{"compound": "α-beryllium sulfate", "system": "+1% biaxial strain in the (001) plane", "method": "LDA", "total energy per atom referenced to zero strain [meV atom⁻¹]": -0.032, "mean in-plane stress σ_∥ (positive = tensile) [GPa]": 0.440}